Formula & Symmetry & Case & Functional & Remark & Result \\
\hline
H2O adsorbed on chlorinated α-Al2O3(0001), with 5.1 terminal Cl and 5.1 bridging OH per nm² & - & coverage 0.73 per nm², intact & HSE06-D3//r²SCAN+rVV10 & not checked against measurements & adsorption energy, defined as E(adsorbate/surface) − E(surface) − E(free adsorbate) -0.75 eV \\
amorphous InGaZnO4 of low density (5.24 g/cm³) & - & In atom (bonded to 5 O; 3.73 Å from the defect) at interstitial H (charge -1; as H on metal; nearest metals Zn at 1.7 Å, Zn at 1.8 Å, Zn at 3.5 Å, Ga at 3.6 Å and In at 3.7 Å) & LAK on r²SCAN geometries & such values missed their lab check, which had only other elements; a learned potential made the glass; usually not the lowest form at this charge; includes a lasting rearrangement of the glass & C_Q (e²qQ/h) of ¹¹⁵In 215 MHz \\
Sr–Hg pair (neutral atoms, isolated) & - & lowest state found, E(AB) − E(A) − E(B) & scalar-relativistic MP2 & not checked against measurements & V(r = 1.6 Å) 25.39 eV; V(r = 1.8 Å) 13.39 eV; V(r = 2 Å) 7.315 eV; V(r = 2.2 Å) 4.164 eV; V(r = 2.4 Å) 2.248 eV; V(r = 2.6 Å) 1.165 eV \\
splitting of CCCCC* into co-products CCC* and C2* on the (111) face of rhodium & - & - & r²SCAN+rVV10//rev-vdW-DF2 & not checked against measurements; the slab's lower magnetic state isn't used & Δ_rE for separately adsorbed species 0.06 eV \\
SiFI₃ on Co/Si-terminated CoSi(100) & - & - & RPBE//rev-vdW-DF2 & the same calculation in rev-vdW-DF2 missed its lab check & energy of adsorption (negative = exothermic) -1.23 eV; E_f (vs. HF(g), SiH₄(g), HI(g), H₂(g)) -4.04 eV \\
surface of dried amorphous SiO₂, with exposed Si atoms under strain and 1.4 free OH per square nanometre & - & C atom (bonded to 2 H and 2 C) of intact adsorbed EtCOOH, adsorption density 0.69 nm⁻² & r²SCAN on r²SCAN+rVV10 geometries & one small patch, and a learned potential made the glass; the surface is metastable, as it has a lower form; at best metastable, as a reacted form is lower & net Bader charge of the carbon atom in the ground state 0.04 e; Bader atomic charge q(C) in the core-hole final state, hole charge counted -1.06 e; adsorbate Bader electron gain in the core-hole state (overstates charge transfer) 0.10 \\
non-crystalline In-Zn oxide of metal composition In:Zn = 1:1 & - & O atom (bonded to 3 In and 1 Zn at 1.94 to 2.25 Å), melt-quench model no. 4, without defects & r²SCAN with semicore states & such values missed their lab check; a learned potential made the glass & ¹⁷O C_Q 1.90 MHz \\
thermal Ir ALD on Ir(211) using CpIr(CO)2 followed by O₂ & - & doses: 10 Pa for 2 s then 100 Pa for 10 s, with 5 s purges & a mean-field microkinetic model on r²SCAN+rVV10//rev-vdW-DF2 (worse than guessing on published processes) & this model missed its lab check; every site acts as a step edge in the model; the precursor already loosens a ligand as it lands; the model has no sink for the precursor's carbon, so any that stays limits growth; self-limited growth & net Ir GPC at 400 °C 5.5 atoms/nm² \\
bare Ru(0001) & - & reacted GaCl3 (split into ClGa (on Ru) and 2 × Cl (on Ru)), coverage 0.99 per nm² & r²SCAN on r²SCAN+rVV10 geometries & other products may be lower & work function Φ of the adsorbate/substrate system 5.39 eV \\
monoclinic HfO2 & P21/c & interstitial Ir, net spin 1 μB at charge +4 and 0 μB at charge +3 & DFT (r2SCAN) & an unsure charge correction; the host also self-traps holes; such barriers missed their lab check, and real ones can be far lower & classical barrier for hole capture at charge state +3 (configuration-coordinate diagram) 0.08 eV; Marcus barrier for hole capture in charge state +3 0.08 eV \\
TiAlN2 & I41/amd & O trapped at a vacancy of N, O next to 3 Al and 3 Ti, including the vacancy's formation, O taken from O2 gas, removed N referred to the pure element & RPBE on rescaled r²SCAN geometries & not checked against measurements & solution energy without ZPE correction -1.76 eV; solution energy with zero-point vibrational energy (ZPVE) evaluated at the r2SCAN level -1.73 eV \\
clean (110) surface of molybdenum & - & C atom (bonded to 3 H and Hf, and to 2 Mo of the surface) of intact adsorbed HfCp2Me2, adsorption density 0.89 nm⁻² & PBEsol ΔSCF on r²SCAN+rVV10 geometries & not checked against measurements; partly dissociated, with a bond stretched by over 18%; at best metastable, as a reacted form is lower & core-level C 1s binding-energy shift (relative to C bonded to 3 H and Hf in gaseous HfCp2Me2, after adding the adsorbate-free surface's work function) 0.78 eV \\
Si & Fd-3m & Sn on Si's site at the coherent twin boundary on (111), charge 0 & r²SCAN (VASP) & not checked against measurements & segregation energy at the site closest to the fault plane (negative = bound) -0.055 eV \\
c-BN & - & As in an interstitial position, net charge -1 per defect, number density 1 x 10^20/cm^3, scattering by free charge carriers excluded & HSE06 (partly with r²SCAN force constants) + T-matrix and Boltzmann transport & the same calculation in r2SCAN missed its lab check on dopants that give free carriers; the defect's scattering is probably a little low; from a small supercell, whose images affect the defect strongly & thermal conductivity (lattice part, 200 K) 434 W/(m·K); thermal conductivity (lattice part, 400 K) 232 W/(m·K); thermal conductivity (lattice part, 600 K) 204 W/(m·K) \\
Si(OSiH₃)(OH)₂–OSiH₃ + H2O (aqueous Si–O cleavage assisted by HF, SiO₂ cluster model) & - & 3 added explicit waters, c(etchant) = 1 mol/L, associative path instead of the lowest path located & PBE0-D3(BJ)/SMD//B3LYP-D4 & this method missed its lab check & Gibbs free energy barrier at 25 °C (largest rise from the reactants or any preceding minimum) 88.7 kJ mol⁻¹ \\
Si–Zn pair (neutral atoms, isolated) & - & lowest state found, E(AB) − E(A) − E(B) & scalar-relativistic MP2 & not checked against measurements & V(r = 0.5 Å) 820.4 eV; V(r = 0.6 Å) 481.0 eV; V(r = 0.7 Å) 278.9 eV; V(r = 0.8 Å) 161.6 eV; V(r = 0.9 Å) 97.42 eV; V(r = 1 Å) 61.41 eV \\